First-principles data

| compound | case | theory | remark | log10 of the net turnover frequency in s⁻¹ at 150 °C, neglecting competing reactions | log10 of the net turnover frequency in s⁻¹ at 250 °C, neglecting competing reactions | log10 of the net turnover frequency in s⁻¹ at 350 °C, neglecting competing reactions | log10 of the net turnover frequency in s⁻¹ at 450 °C, neglecting competing reactions |
|---|---|---|---|---|---|---|---|
| clean Cu(111) | reaction Ir(MeCp)(chd) → C12H14Ir* + H* (by C-H scission; Ir(MeCp)(chd) = (1,3-cyclohexadiene)(methylcyclopentadienyl)iridium), in-plane cell area 0.88 nm², pressure of the gas 10 Pa | transition-state theory on r2SCAN+rVV10 | this method missed its lab check on sticking probabilities; assumes that the H is carried off; with estimated vibrations | -0.6 | -0.7 | -0.7 | -0.7 |